{"compound": "solid In2(CH2SiMe3)4(OiPr)2 (CH2SiMe3 has SMILES C[Si](C)(C)[CH2-])", "system": "molecular crystal, space group P-1, 2 formula units per primitive cell", "method": "rev-vdW-DF2", "average In–O bond length [Å]": 2.200, "average In–C bond length [Å]": 2.180, "shortest intermolecular d(C···C) [Å]": 3.38, "shortest intermolecular carbon–hydrogen contact distance [Å]": 2.81, "shortest intermolecular d(H···H) [Å]": 2.29}
{"compound": "amorphous InGaZnO4 of low density (4.75 g/cm³)", "method": "r2SCAN", "remark": "a learned potential made the glass", "average In-O bond length [Å]": 2.150, "average Ga-O bond length [Å]": 1.864, "average Zn-O bond length [Å]": 1.982, "mean coordination number (CN) of In": 5.05, "mean coordination number (CN) of Ga": 4.10, "mean coordination number (CN) of Zn": 3.92}
{"compound": "amorphous InZnO_x with In/Zn = 1/2 (atomic ratio)", "method": "r2SCAN", "remark": "a learned potential made the glass", "average In-O bond length [Å]": 2.184, "average Zn-O bond length [Å]": 2.006, "mean coordination number (CN) of In": 5.49, "mean coordination number (CN) of Zn": 4.14, "mean coordination number (CN) of O": 3.94}
{"compound": "amorphous indium gallium zinc oxide with In:Ga:Zn = 2:1:2", "method": "r2SCAN", "remark": "a learned potential made the glass", "average In-O bond length [Å]": 2.177, "average Ga-O bond length [Å]": 1.895, "average Zn-O bond length [Å]": 2.011, "mean coordination number (CN) of In": 5.41, "mean coordination number (CN) of Ga": 4.38, "mean coordination number (CN) of Zn": 4.22}
{"compound": "solid In(hfac)(Me)2", "system": "molecular crystal, space group I41/a, 8 formula units per primitive cell, an ordered model of a disordered crystal", "method": "rev-vdW-DF2", "remark": "the volume may be wrong, to judge by measurements", "average In–O bond length [Å]": 2.333, "average In–C bond length [Å]": 2.137, "shortest intermolecular d(F···F) [Å]": 2.72, "shortest intermolecular fluorine–hydrogen contact distance [Å]": 2.49, "shortest intermolecular fluorine–carbon contact distance [Å]": 3.20, "shortest intermolecular indium–oxygen contact distance [Å]": 2.77}
{"compound": "amorphous InGaO_x with In/Ga = 2/1 (atomic ratio)", "method": "r2SCAN", "remark": "a learned potential made the glass", "average In-O bond length [Å]": 2.190, "average Ga-O bond length [Å]": 1.918, "mean coordination number (CN) of In": 5.67, "mean coordination number (CN) of Ga": 4.59, "mean coordination number (CN) of O": 3.54}
{"compound": "amorphous indium tin zinc oxide with In:Sn:Zn = 1:1:1", "method": "r2SCAN", "remark": "a learned potential made the glass; not checked against measurements", "average In-O bond length [Å]": 2.192, "average Sn-O bond length [Å]": 2.079, "average Zn-O bond length [Å]": 2.036, "mean coordination number (CN) of In": 5.60, "mean coordination number (CN) of Sn": 5.83, "mean coordination number (CN) of Zn": 4.35}
{"compound": "amorphous indium gallium zinc oxide with In:Ga:Zn = 10:1:1", "method": "r2SCAN", "remark": "a learned potential made the glass", "average In-O bond length [Å]": 2.181, "average Ga-O bond length [Å]": 1.891, "average Zn-O bond length [Å]": 2.023, "mean coordination number (CN) of In": 5.51, "mean coordination number (CN) of Ga": 4.40, "mean coordination number (CN) of Zn": 4.33}